## BaBi2O6 [P-31m], (10-11)-oriented surface, film thickness 7.4 Å
DFT (PBEsol) results
calculated bandgap: 1.3 eV
lab value: bulk BaBi2O6 (P-31m): optical gap 1.93 eV (diffuse reflectance)